First-principles data

## Fe4Mn2Ni (R-3m)
MACE-MPA-0 (machine-learned potential) results
compression modulus: 105 GPa

## Ge2Ni3 (Pmma)
DFT-PBEsol results
compression modulus: 180 GPa

## Al2B3InP3Sb3 (P31m)
DFT-r2SCAN results
compression modulus: 87 GPa

## BiBr2Ca8SbTe4 (C222)
PET-MAD-S 1.6+D3(BJ) (machine-learned potential) results
compression modulus: 37 GPa

## AlGaNP (P3m1)
DFT-PBEsol results
compression modulus: 110 GPa

## CoHf3Rh2 (P4/mmm)
DFT-PBEsol results
compression modulus: 188 GPa

## BGa3P4 (Amm2)
PET-MAD-S 1.6 (machine-learned potential) results
compression modulus: 89 GPa

## Au2Bi2SbSn (Cm)
MACE-MPA-0 (machine-learned potential) results
compression modulus: 51 GPa